First-principles data

unsupported 6-cation-layer Hf0.5Zr0.5O2 (001) slab cleaved from the tetragonal P42/nmc phase, cations ordered in alternating Hf and Zr planes, 2 H2O added to each face of the 26 Å² surface cell, Miller indices for a 3.6 × 3.6 × 5.2 Å cell by LDA on r²SCAN+rVV10 geometries (remark: the same calculation in r2SCAN+rVV10 missed its lab check; the bare film is only metastable; it may have no barrier to the lower form; only metastable) → total-energy change on adsorption per H2O added to the pristine slab (negative if stabilizing) -1.720 eV